Simulation summary

Task: estimate the r2SCAN+rVV10 shifted to the HSE06 gap result for K2CaZnAs2 [#72].
Answer: RI at 589 nm (along a) 3.25, n (E ∥ b, λ = 589 nm) 3.12 and refractive index n in the crystallographic c direction at λ = 589 nm 3.30

Task: estimate the DFT (r2SCAN) result for Sr2IrAl2 [#166].
Answer: ρλ product along the least favorable axis 40.3 ×10⁻¹⁶ Ω m² and charge-current spin polarization Pj -6 %

Q: What does r2SCAN+rVV10 give for Cd4MnTe5 [#82]?
A: The cell volume per atom is 33.9 Å³/atom.

Task: estimate the DFT (r2SCAN) result for TaAlGe [#43].
Answer: plasma frequency ωp 4.37 eV, vF,rms 6.42 ×10⁵ m/s, ρ0λ product 17.7 ×10⁻¹⁶ Ω m², minimum plasma frequency 4.31 eV, highest plasma frequency ωp in any direction 4.40 eV and ρλ product along the best axis 16.9 ×10⁻¹⁶ Ω m²

Task: estimate the DFT (r2SCAN) result for BaCa2Mg2In2 [R-3m].
Answer: cell volume per atom 33.2 Å³/atom

Task: estimate the DFT (r2SCAN) result for Y5Si3H [#193].
Answer: plasma frequency ωp 2.15 eV, vF,rms 2.86 ×10⁵ m/s, ρ0λ product 32.2 ×10⁻¹⁶ Ω m², minimum plasma frequency 1.80 eV, highest plasma frequency ωp in any direction 2.71 eV and ρλ product along the best axis 21.3 ×10⁻¹⁶ Ω m²

Task: estimate the DFT (r2SCAN) result for Pd2PtZn8 [#12].
Answer: dip position in the reflection spectrum 430 nm and reflectance at the local minimum of the reflection spectrum 42 %

Task: estimate the r2SCAN+rVV10 result for Hg2TeI [Ima2].
Answer: absorption cross section per particle volume (C_abs/V) for a small sphere immersed in water, 400 to 700 nm 15 μm²/μm³ and absorption cross section per particle volume (C_abs/V) for a small sphere immersed in water, 700 to 1350 nm 5.8 μm²/μm³